Computed values

## molybdenum phosphide (space group P-6m2, No. 187), cleavage along the (10-11) plane, structure type: WC
r2SCAN meta-GGA results
remark: this method missed its lab check; r2SCAN probably overstates the clean faces' magnetism; leaves out plastic flow and lattice trapping
minimum Griffith mode-I fracture toughness over crack-front directions: 1.27 MPa m^0.5
ideally brittle (Griffith) mode I toughness, maximised over crack front orientation: 1.29 MPa m^0.5

## Ir (space group Fm-3m), cleavage on the (110) plane
r2SCAN meta-GGA results
remark: this method missed its lab check; r2SCAN probably overstates the clean faces' magnetism; leaves out plastic flow and lattice trapping
minimum Griffith mode-I fracture toughness over crack-front directions: 1.94 MPa m^0.5
ideally brittle (Griffith) mode I toughness, maximised over crack front orientation: 2.02 MPa m^0.5

## titanium trialuminide (space group I4/mmm, No. 139), cleavage along the (100) plane, D0₂₂ phase
r2SCAN meta-GGA results
remark: this method missed its lab check; r2SCAN probably overstates the clean faces' magnetism; leaves out plastic flow and lattice trapping
minimum Griffith mode-I fracture toughness over crack-front directions: 0.93 MPa m^0.5
ideally brittle (Griffith) mode I toughness, maximised over crack front orientation: 0.94 MPa m^0.5